First-principles data

| Compound | System | Method | Remark | Ionization potential [eV] |
|---|---|---|---|---|
| As2S3 | sheet, +2% uniaxial strain in its plane, at right angles to a shortest lattice vector | DFT (PBEsol) | - | 5.65 |
| PtTiS2Se2 | 2D slab | DFT (PBEsol) | doubtful | 5.23 |
| Mo3S4Te2 | 2D slab, +1.6% uniaxial strain along a shortest lattice vector, other dimensions held | DFT (PBE) | doubtful | 4.78 |
| Sc2Ge2Se5 | 2D slab | DFT (PBE) | - | 5.71 |
| GeS2 | sheet | DFT (PBEsol) | - | 5.58 |
| Si2AsP | 2D slab, +2% biaxial strain in its plane | HSE06 hybrid DFT | doubtful | 6.16 |
| PbCl2 | 2D slab, +1% uniaxial strain along a shortest lattice vector | HSE06 hybrid DFT | - | 7.90 |
| Mo2S3Se | 2D slab, -1.5% uniaxial strain along a shortest lattice vector | SCAN | doubtful | 5.79 |